Simulation summary

When C28H46Pb (P-1) is calculated with r2SCAN+rVV10, the first-neighbor distance r(C–H) is 1.08 angstrom, the shortest C–C bond length is 1.42 angstrom and the first-neighbor distance r(Pb–C) is 2.75 angstrom. When HgAuO2 (P-1) is calculated with DFT-r2SCAN, the me* (13° from c*) is 0.30 mₑ, the effective mass mn* for electrons 20° away from [110] is 0.48 mₑ and the electron effective mass at 18° from the a axis is 3.4 mₑ. We ran DFT-r2SCAN on MgCuYSe3 (Cmcm) and found that its me*[100] is 0.37 mₑ, its c-axis electron effective mass is 2.0 mₑ and its effective electron mass in the b direction is 2.5 mₑ. We ran r2SCAN+U on Mn3OF5 (P1) and found that its largest spin magnetic moment in an atom-centered sphere is 4.21 μ_B. We ran DFT-r2SCAN on Ba2IrAuGe (P4/nmm) and found that its Fermi-level DOS projected onto Ba 5d orbitals (per eV per Ba atom) is 0.81, its Fermi-level DOS projected onto Ir 5d orbitals (per eV per Ir atom) is 0.30, its Fermi-level DOS projected onto Au 5d orbitals (per eV per Au atom) is 0.029, its Fermi-level DOS projected onto Ge 4s orbitals (per eV per Ge atom) is 0.042 and its Fermi-level DOS projected onto Ge 4p orbitals (per eV per Ge atom) is 0.26. When PdCu2AgCl6 (R-3) is calculated with DFT-HSE06, the computed spin-resolved band gap (one channel) is 1.60 eV. When Hf2N2Se (P-3m1) is calculated with DFT-r2SCAN, the mean atoms-in-molecules (AIM) basin volume for Hf is 11.4 Å^3, the mean atoms-in-molecules (AIM) basin volume for N is 13.3 Å^3 and the mean atoms-in-molecules (AIM) basin volume for Se is 25.6 Å^3. When PdSrAs (P-6m2) is calculated with DFT-r2SCAN, the average imaginary part of the interband relative permittivity (800–2500 nm) is 8.5. When Zn4PtRhGe2 (P-6m2) is calculated with DFT-r2SCAN, the real dielectric function ε1(633 nm) is 6.5 and the imaginary part of the dielectric function at 633 nm is 21. We ran DFT-r2SCAN on Pd2AuGa2 (P4/mbm) and found that its Pd 4d PDOS per atom integrated over occupied states is 9.3, its occupied Pd 4d band center relative to the Fermi level is -3.49 eV, its Au 5d PDOS per atom integrated over occupied states is 9.7, its occupied Au 5d band center relative to the Fermi level is -4.59 eV, its Ga 4s PDOS per atom integrated over occupied states is 1.1 and its occupied Ga 4s band center relative to the Fermi level is -7.48 eV. We ran DFT-r2SCAN on InZn2Ti (P4/mmm) and found that its average Bader charge of Ti is 1.18 e, its average Bader charge of Zn is -0.39 e and its average Bader charge of In is -0.40 e. When Ga3RuSc2 (R-3m) is calculated with DFT-r2SCAN, the unsigned quadrupole coupling constant (QCC) of Ru is 41.9 MHz, the highest ν_NQR(Ru) is 12.6 MHz, the principal EFG component Vzz at the Ga site is -8.27 ×10²¹ V/m², the EFG asymmetry (Ga) is 0.23, the unsigned quadrupole coupling constant (QCC) of Ga is 34.2 MHz and the highest ν_NQR(Ga) is 17.3 MHz. We ran DFT-r2SCAN on Sr6RhPt2 (P-31m) and found that its ρλ along the worst axis is 38.1 ×10⁻¹⁶ Ω m². When the 119Sn Mössbauer spectrum of SnZn4Pt3Sr2 (P-4m2) is calculated with DFT-r2SCAN, the Sn Mössbauer isomer shift with respect to CaSnO3 or SnO2 is 1.82 mm/s, the quadrupole splitting ΔEQ of Sn is 0.94 mm/s, the principal EFG component Vzz at the Sn site is -11.3 ×10²¹ V/m² and the EFG asymmetry (Sn) is 0.00. We ran DFT-r2SCAN on NbTa2ScC4 (P2/m) and found that its ρλ along the worst axis is 13.5 ×10⁻¹⁶ Ω m². When CaMgO2 (Pnma) is calculated with DFT-r2SCAN, the average Bader charge of Ca is 1.54 e, the average Bader charge of Mg is 1.72 e and the average Bader charge of O is -1.63 e.